Computed values

With r2SCAN on HSE06 geometries, we obtain for interstitial iron in wurtzite gallium nitride (charge +3, spin 5/2, about C3v symmetry, nucleus: Ga with 4 N at 1.84 to 2.15 Å and 1 Fe at 2.43 Å, 2.43 Å from the atom with the most spin, mean of 3 alike) a C_Q(⁶⁹Ga) of -52.8 MHz and an atomic spin population (Voronoi partitioning) of -0.004 electrons.